r2SCAN run on ScTa2Al4 (space group I4/mmm), Al 2p XPS peak, reference: aluminium, in space group 225 finished: binding energy with respect to EF = 71.81 eV, core-electron binding energy shift (ΔCEBE) = -0.89 eV, initial-state component of the XPS chemical shift = -1.17 eV, final-state relaxation component of ΔBE = 0.28 eV
r2SCAN run on CeZn11 (space group I41/amd), Zn 2p core level, reference: zinc, in space group 194 finished: binding energy with respect to EF = 1021.96 eV, core-electron binding energy shift (ΔCEBE) = 0.16 eV, initial-state component of the XPS chemical shift = 0.21 eV, final-state relaxation component of ΔBE = -0.06 eV
r2SCAN run on A15 V3Ge (space group Pm-3n), V 2p core level, reference: vanadium, in space group 229 finished: binding energy with respect to EF = 512.17 eV, core-electron binding energy shift (ΔCEBE) = 0.07 eV, initial-state component of the XPS chemical shift = 0.03 eV, final-state relaxation component of ΔBE = 0.04 eV
r2SCAN run on TiNiSi-type MnCoSi, Si 2p XPS peak, reference: silicon, in space group 227 finished: binding energy with respect to EF = 98.74 eV, core-electron binding energy shift (ΔCEBE) = -0.05 eV, initial-state component of the XPS chemical shift = 0.16 eV, final-state relaxation component of ΔBE = -0.21 eV